{"formula": "bare (110) face of tungsten", "case": "full inhibitor layer of trimethoxy(phenyl)silane (bound by SiPh(OMe)3 → SiC9H13O3* + ½ H2), surface cell area 1.48 nm², 1.3 molecules nm⁻²", "xc": "rev-vdW-DF2//r²SCAN+rVV10", "remark": "r2SCAN+rVV10 missed its lab check on layers' densities and losses; a molecule has in effect broken", "mean reaction energy per molecule [eV]": -2.92, "reaction energy of putting back the most weakly held molecule [eV]": -2.48}
{"formula": "a-SiO2 with a Si-CH3 coverage of 4.1 nm⁻²", "case": "full inhibitor layer of aniline (bound by aniline → C6H6N* + H*, opening a bond of the surface), surface cell area 1.45 nm², 2.8 molecules nm⁻²", "xc": "HSE06-D3(BJ)//r²SCAN+rVV10", "remark": "r2SCAN+rVV10 missed its lab check on layers' densities and losses; one patch of a glass that a learned potential made; sensitive to the site; the slab may have a lower form; this layer may not form", "mean reaction energy per molecule [eV]": -0.73, "reaction energy of putting back the most weakly held molecule [eV]": -0.11}
{"formula": "non-crystalline Al2O3 with 7.2 surface OH groups per square nanometer", "case": "full inhibitor layer of trimethoxy(phenyl)silane (bound by SiPh(OMe)3 + H* → SiC8H11O2* + CH4O), surface cell area 1.11 nm², 2.7 molecules nm⁻²", "xc": "ωB97M-V//r²SCAN+rVV10", "remark": "r2SCAN+rVV10 missed its lab check on layers' densities and losses; one patch of a glass that a learned potential made; sensitive to the site; the full layer is bonded otherwise than a lone molecule; the slab has a lower form", "mean reaction energy per molecule [eV]": -0.97, "reaction energy of putting back the most weakly held molecule [eV]": -0.94}
{"formula": "amorphous HfO2 with 6.7 OH per nm²", "case": "full inhibitor layer of 1-hexyne (bound by BuCCH + OH* → C6H9* + H2O), 1.19 nm² cell, 5.0 molecules per nm²", "xc": "ωB97M-V//r²SCAN+rVV10", "remark": "r2SCAN+rVV10 missed its lab check on layers' densities and losses; one patch of a glass that a learned potential made; the full layer is unfavourable at 200 °C and 100 Pa", "mean reaction energy per molecule [eV]": 0.65, "reaction energy of putting back the most weakly held molecule [eV]": 0.84}
{"formula": "bare (111) face of copper", "case": "full inhibitor layer of butyl(dimethylamino)dimethylsilane (bound by SiMe2(nBu)(NMe2) → SiC8H20N* + ½ H2), surface cell area 1.48 nm², 1.3 molecules nm⁻²", "xc": "rev-vdW-DF2//r²SCAN+rVV10", "remark": "r2SCAN+rVV10 missed its lab check on layers' densities and losses", "mean reaction energy per molecule [eV]": -0.27, "reaction energy of putting back the most weakly held molecule [eV]": -0.33}
{"formula": "H/O/TiN(111) with a full O layer on the next-layer N sites and an H:O ratio of 1:3, H sitting on O", "case": "full inhibitor layer of bis(dimethylamino)dimethylsilane (bound by SiMe2(NMe2)2 + H* → SiC4H12N* + C2H7N), surface cell area 1.62 nm², 1.8 molecules nm⁻²", "xc": "r²SCAN+rVV10", "remark": "this method missed its lab check on layers' densities and losses; sensitive to the site; some protons have moved; this layer may not form", "mean reaction energy per molecule [eV]": -1.24, "reaction energy of putting back the most weakly held molecule [eV]": -0.67}
{"formula": "amorphous Si3N4 with 4.3 F and 4.3 NH per nm²", "case": "full inhibitor layer of butanethiol (bound by BuSH → C4H9S* + H*, opening a bond of the surface), 1.16 nm² cell, 1.7 molecules per nm²", "xc": "ωB97M-V//r²SCAN+rVV10", "remark": "r2SCAN+rVV10 missed its lab check on layers' densities and losses; one patch of a glass that a learned potential made; sensitive to the site; the slab has a lower form; this layer may not form", "mean reaction energy per molecule [eV]": -1.39, "reaction energy of putting back the most weakly held molecule [eV]": -1.12}
{"formula": "bare (0001) face of ruthenium", "case": "full inhibitor layer of butylphosphonic acid (bound by BuPO3H2 → PC4H10O3* + ½ H2), surface cell area 1.57 nm², 5.7 molecules nm⁻²", "xc": "optB88-vdW//r²SCAN+rVV10", "remark": "r2SCAN+rVV10 missed its lab check on layers' densities and losses", "mean reaction energy per molecule [eV]": -2.17, "reaction energy of putting back the most weakly held molecule [eV]": -2.76}
{"formula": "a-MoO3 with 4.1 OH/nm² (Mo native oxide model)", "case": "full inhibitor layer of ethanol (bound by EtOH + OH* → C2H5O* + H2O), surface cell area 1.46 nm², 3.4 molecules nm⁻²", "xc": "HSE06-D3(BJ)//r²SCAN+rVV10", "remark": "r2SCAN+rVV10 missed its lab check on layers' densities and losses; one patch of a glass that a learned potential made", "mean reaction energy per molecule [eV]": -0.08, "reaction energy of putting back the most weakly held molecule [eV]": 0.04}